{"compound": "defect chalcopyrite ZnGa2Te4", "system": "electrons as charge carriers", "method": "r2SCAN+SOC", "Seebeck coefficient at 300 K (doping 1e+18 per cm³) [μV/K]": -424, "Seebeck coefficient at 300 K (doping 1e+19 per cm³) [μV/K]": -243, "Seebeck coefficient at 300 K (doping 1e+20 per cm³) [μV/K]": -115, "Seebeck coefficient at 300 K (doping 1e+21 per cm³) [μV/K]": -43}
{"compound": "Sr4SeS3", "space_group": "P4/mmm", "system": "electrons", "method": "HSE06+SOC", "Seebeck coefficient at 300 K (doping 1e+18 per cm³) [μV/K]": -491, "Seebeck coefficient at 300 K (doping 1e+19 per cm³) [μV/K]": -296, "Seebeck coefficient at 300 K (doping 1e+20 per cm³) [μV/K]": -121, "Seebeck coefficient at 300 K (doping 1e+21 per cm³) [μV/K]": -29}